Simulation summary

compound	symmetry	functional	result
Zn₅Ge	Cmmm, No. 65	r2SCAN meta-GGA	ħω_p 9.75 eV; v_F,rms 13.9 ×10⁵ m/s; figure of merit ρ_0λ 7.44 ×10⁻¹⁶ Ω m²; smallest principal plasma frequency 9.54 eV; largest principal value of ω_p 9.90 eV; electrical resistivity times electron mean free path (ρ·λ) for transport along the best axis 7.18 ×10⁻¹⁶ Ω m²
Co₂RhSe₆	C2/m, No. 12	r2SCAN meta-GGA	imaginary part of the interband dielectric function at 3 eV 17; imaginary part of the interband dielectric function at 5 eV 6.5